B3 AlP, interstitial Pd (Pd_i), chemical potentials referenced to the elemental phases
functional: HSE
remark: a lower state may be missing; a hybrid suits this metal reservoir poorly; not checked against measurements
defect formation energy with E_F halfway between the VBM and CBM: 0.39 eV
preferred defect charge q with the electron chemical potential at mid-gap: 0.00 e
formation energy in the +1 charge state with the Fermi level at the valence band maximum: 0.21 eV
formation energy in the 0 charge state with the Fermi level at the valence band maximum: 0.39 eV

MgZn3Se4 in P-43m, In-on-Zn substitution (In_Zn), ordered alloy, elemental reference states for all atomic chemical potentials
functional: r2SCAN with HSE06 band edges
remark: not checked against measurements
defect formation energy with E_F halfway between the VBM and CBM: 0.29 eV
preferred defect charge q with the electron chemical potential at mid-gap: 1 e

ordered inverse spinel Zn2SnO4 in P4122, interstitial Ag (Ag_i), chemical potentials referenced to the elemental phases
functional: rev-vdW-DF2 with HSE06 band edges
remark: a lower state may be missing; not checked against measurements
defect formation energy with E_F halfway between the VBM and CBM: 2.70 eV
preferred defect charge q with the electron chemical potential at mid-gap: 1 e

B1 PbS, interstitial K (K_i), chemical potentials referenced to the elemental phases
functional: HSE
remark: a lower state may be missing; not checked against measurements
defect formation energy with E_F halfway between the VBM and CBM: 0.95 eV
preferred defect charge q with the electron chemical potential at mid-gap: 1 e
formation energy in the +1 charge state with the Fermi level at the valence band maximum: 0.54 eV

MgZnO2 in Pmc21, P-on-Mg substitution (P_Mg), ordered alloy, elemental reference states for all atomic chemical potentials
functional: HSE
remark: not checked against measurements
defect formation energy with E_F halfway between the VBM and CBM: 0.49 eV
preferred defect charge q with the electron chemical potential at mid-gap: 3 e
formation energy in the +3 charge state with the Fermi level at the valence band maximum: -5.31 eV
formation energy in the +2 charge state with the Fermi level at the valence band maximum: -2.19 eV
formation energy in the +1 charge state with the Fermi level at the valence band maximum: 1.19 eV

InAlP2 in P-4m2, Mo-on-Al substitution (Mo_Al), under the most favourable growth conditions for the dopant, Δμ_Mo = -1.16 eV and Δμ_Al = -1.24 eV relative to the elemental phases
functional: r2SCAN with HSE06 band edges
remark: not checked against measurements
defect formation energy with E_F halfway between the VBM and CBM: 2.69 eV

luzonite Ga3AlAs4 in P-43m, Sb-on-Ga substitution (Sb_Ga), ordered alloy, elemental reference states for all atomic chemical potentials
functional: rev-vdW-DF2 with HSE06 band edges
remark: not checked against measurements
defect formation energy with E_F halfway between the VBM and CBM: 2.38 eV
preferred defect charge q with the electron chemical potential at mid-gap: 1 e

MgZn7Se8 in F-43m, Y-on-Mg substitution (Y_Mg), ordered alloy, elemental reference states for all atomic chemical potentials
functional: HSE
remark: a hybrid suits this metal reservoir poorly; not checked against measurements
defect formation energy with E_F halfway between the VBM and CBM: -0.81 eV
preferred defect charge q with the electron chemical potential at mid-gap: 1 e
formation energy in the +1 charge state with the Fermi level at the valence band maximum: -2.06 eV

orthorhombic SrBi2Ta2O9 in Cmc21, interstitial Mg (Mg_i), chemical potentials referenced to the elemental phases
functional: rev-vdW-DF2 with HSE06 band edges
remark: a lower state may be missing; not checked against measurements
defect formation energy with E_F halfway between the VBM and CBM: -2.75 eV
preferred defect charge q with the electron chemical potential at mid-gap: 2 e

Ge4SeS3 in P-1, Ga-on-Ge substitution (Ga_Ge), chemically ordered alloy, 2i position bonded to 3 sulfur atoms at 2.44 Å on average, referenced to the pure elemental phases
functional: rev-vdW-DF2 with HSE06 band edges
remark: not checked against measurements
defect formation energy with E_F halfway between the VBM and CBM: -0.13 eV
preferred defect charge q with the electron chemical potential at mid-gap: -1 e

ferroelectric LiTaO3, Rh-on-Li substitution (Rh_Li), chemical potentials referenced to the elemental phases
functional: HSE
remark: a hybrid suits this metal reservoir poorly; not checked against measurements
defect formation energy with E_F halfway between the VBM and CBM: 2.64 eV
preferred defect charge q with the electron chemical potential at mid-gap: 2 e
formation energy in the +4 charge state with the Fermi level at the valence band maximum: -5.09 eV
formation energy in the +3 charge state with the Fermi level at the valence band maximum: -4.16 eV
formation energy in the +2 charge state with the Fermi level at the valence band maximum: -2.79 eV
formation energy in the +1 charge state with the Fermi level at the valence band maximum: 0.99 eV

InAl3As4 in P-43m, interstitial W (W_i), ordered alloy, elemental reference states for all atomic chemical potentials
functional: HSE
remark: a lower state may be missing; a hybrid suits this metal reservoir poorly; not checked against measurements
defect formation energy with E_F halfway between the VBM and CBM: 4.64 eV
preferred defect charge q with the electron chemical potential at mid-gap: 1 e
formation energy in the +3 charge state with the Fermi level at the valence band maximum: 2.83 eV
formation energy in the +2 charge state with the Fermi level at the valence band maximum: 2.96 eV
formation energy in the +1 charge state with the Fermi level at the valence band maximum: 3.57 eV
formation energy in the 0 charge state with the Fermi level at the valence band maximum: 4.70 eV

zinc-blende ZnS in F-43m, Rh on Zn's site, with the pure elements as reservoirs
functional: HSE
remark: a hybrid suits this metal reservoir poorly; not checked against measurements
defect formation energy with E_F halfway between the VBM and CBM: 2.13 eV
preferred defect charge q with the electron chemical potential at mid-gap: 0.00 e
formation energy in the +1 charge state with the Fermi level at the valence band maximum: 1.65 eV
formation energy in the 0 charge state with the Fermi level at the valence band maximum: 2.13 eV
formation energy in the -1 charge state with the Fermi level at the valence band maximum: 4.47 eV

cubic BN, Ca-on-B substitution (Ca_B), chemical potentials referenced to the elemental phases
functional: rev-vdW-DF2 with HSE06 band edges
remark: not converged with the cell's size; not checked against measurements
defect formation energy with E_F halfway between the VBM and CBM: 9.79 eV
preferred defect charge q with the electron chemical potential at mid-gap: -1 e

Pb2ZrTiO6 in R3m, Bi-on-Ti substitution (Bi_Ti), chemical potentials referenced to the elemental phases
functional: r2SCAN with HSE06 band edges
remark: not checked against measurements
defect formation energy with E_F halfway between the VBM and CBM: 7.67 eV
preferred defect charge q with the electron chemical potential at mid-gap: -1 e

Ge4Se3S in P-1, Si-on-Se substitution (Si_Se), chemically ordered alloy, 2i position bonded to 3 germanium atoms at 2.57 Å on average, referenced to the pure elemental phases
functional: r2SCAN+rVV10 with HSE06 band edges
remark: not checked against measurements
defect formation energy with E_F halfway between the VBM and CBM: 2.22 eV
preferred defect charge q with the electron chemical potential at mid-gap: -2 e

cristobalite-like GeSe2 in I-42d, interstitial Au (Au_i), chemical potentials referenced to the elemental phases
functional: r2SCAN+rVV10 with HSE06 band edges
remark: a lower state may be missing; not checked against measurements
defect formation energy with E_F halfway between the VBM and CBM: 0.81 eV
preferred defect charge q with the electron chemical potential at mid-gap: 1 e

trigonal YOF, Ca-on-Y substitution (Ca_Y), chemical potentials referenced to the elemental phases
functional: HSE
remark: a hybrid suits this metal reservoir poorly; not checked against measurements
defect formation energy with E_F halfway between the VBM and CBM: 2.27 eV
preferred defect charge q with the electron chemical potential at mid-gap: -1 e
formation energy in the +2 charge state with the Fermi level at the valence band maximum: 1.94 eV
formation energy in the +1 charge state with the Fermi level at the valence band maximum: 2.90 eV
formation energy in the -1 charge state with the Fermi level at the valence band maximum: 5.59 eV

Al4Sb3As in P-43m, interstitial Co (Co_i), ordered alloy, elemental reference states for all atomic chemical potentials
functional: rev-vdW-DF2 with HSE06 band edges
remark: a lower state may be missing; not checked against measurements
defect formation energy with E_F halfway between the VBM and CBM: 1.65 eV
preferred defect charge q with the electron chemical potential at mid-gap: 1 e

orthorhombic perovskite PbZrO3 in Pbam, interstitial Co (Co_i), chemical potentials referenced to the elemental phases
functional: r2SCAN with HSE06 band edges
remark: a lower state may be missing; not checked against measurements
defect formation energy with E_F halfway between the VBM and CBM: 1.08 eV
preferred defect charge q with the electron chemical potential at mid-gap: 2 e

As2Se3 in C2/m, vanadium-on-As substitution, 4i Wyckoff site, 6 Se neighbours, mean distance 2.68 Å, chemical potentials set to the elemental phases
functional: r2SCAN+rVV10 with HSE06 band edges
remark: not checked against measurements
defect formation energy with E_F halfway between the VBM and CBM: -2.22 eV
preferred defect charge q with the electron chemical potential at mid-gap: 0.00 e

Bi3SbTe6 in R-3m, interstitial Li (Li_i), ordered alloy, elemental reference states for all atomic chemical potentials
functional: rev-vdW-DF2 with HSE06 band edges
remark: a lower state may be missing; not checked against measurements
defect formation energy with E_F halfway between the VBM and CBM: -1.22 eV
preferred defect charge q with the electron chemical potential at mid-gap: 1 e

cubic Sc2O3, interstitial Ag (Ag_i), chemical potentials referenced to the elemental phases
functional: r2SCAN with HSE06 band edges
remark: a lower state may be missing; not checked against measurements
defect formation energy with E_F halfway between the VBM and CBM: 4.47 eV
preferred defect charge q with the electron chemical potential at mid-gap: 1 e

Dy2O3 in Ia-3, interstitial Ti, with the pure elements as reservoirs
functional: HSE
remark: a lower state may be missing; a hybrid suits this metal reservoir poorly; the guest's 4f shell is frozen; not checked against measurements
defect formation energy with E_F halfway between the VBM and CBM: 0.01 eV
preferred defect charge q with the electron chemical potential at mid-gap: 3 e
formation energy in the +4 charge state with the Fermi level at the valence band maximum: -10.63 eV
formation energy in the +3 charge state with the Fermi level at the valence band maximum: -8.18 eV
formation energy in the +2 charge state with the Fermi level at the valence band maximum: -5.26 eV
formation energy in the +1 charge state with the Fermi level at the valence band maximum: -1.19 eV